First-principles data

r2SCAN+rVV10 predicts that a loss peak (mostly the O-H stretch of weakly hydrogen-bonded OH bonded to Si; the higher in wavenumber of 2 such) in the infrared difference spectrum (after less before, reacting groups only, field normal to the surface, 20 cm-1 line width) of the step O-H* + SiMe3(OEt) → O-SiMe2(OEt)* + CH4 on hydroxylated α-cristobalite SiO2(101) (single silanols, 4.9 OH/nm²) (1.6 nm² cell) (remark: such values missed their lab check in r2SCAN+rVV10; the product may have lower forms) has an ω_harm of 3772 1/cm.
r2SCAN+rVV10 predicts that the band of the C-C stretch of CH3 bonded to C (mixed with the N-C stretch of CH2 bonded to C and N; the 3rd highest in wavenumber of 3 such; 2 modes per cell) at the reacting site after the step Si-H* + Hf(NEtMe)4 → Si-Hf(NEtMe)3* + HNEtMe on 2×1-reconstructed (100) face of silicon with one hydrogen atom chemisorbed on every dimer atom (1.2 nm² cell) (remark: the product may have lower forms) has a harmonic vibrational frequency (intensity-weighted average) of 900 1/cm and a harmonic frequency with H replaced by D of 742 1/cm.
PBEsol predicts that the band of the scissor of CH2 bonded to two Mo and N (one mode per cell) at the reacting site after the step NMe2* → MeN=CH2* + H* (earlier: NMe2 is adsorbed alone) on clean Mo(110) surface (1.1 nm² cell) (remark: such values missed their lab check in r2SCAN+rVV10; the product may have lower forms) has an ω_harm of 1397 1/cm.
PBEsol gives the band of the Ga-O stretch of OH bonded to Ga (mixed with the bend of OH bonded to two Zn; the lower in wavenumber of 2 such; 2 modes per cell) at the reacting site before the step O-H* + MoO2Cl2 → O-MoO2Cl* + HCl on amorphous InGaZnO4 with 6.9 OH per nm² (1.2 nm² cell) (remark: such values missed their lab check in r2SCAN+rVV10; one small patch, and a learned potential made the glass) a harmonic vibrational frequency (intensity-weighted average) of 615 1/cm.
r2SCAN+rVV10 predicts that the band of the symmetric N-H stretch of hydrogen-bonded NH2 bonded to Si (one mode per cell) at the reacting site after the step N-H* + SiMe3(NMe2) → N-SiMe3* + HNMe2 on amorphous Si3N4 with 4.3 NH2 and 4.3 NH per nm² (1.2 nm² cell) (remark: such values missed their lab check in r2SCAN+rVV10; one small patch, and a learned potential made the glass; the product may have lower forms) has an ω_harm of 3448 1/cm and a harmonic frequency with H replaced by D of 2496 1/cm.
RPBE at r2SCAN's lattice predicts that an interstitial hydrogen atom next to substitutional carbon on the oxygen site (H_{i}–C_{O}) in ferroelectric orthorhombic hafnium oxide (charge +1, at a 3-fold site of O, C1 symmetry, local vibrational mode: the highest of 4, mainly a stretch of C-H) has a harmonic vibrational wavenumber of 3012 1/cm.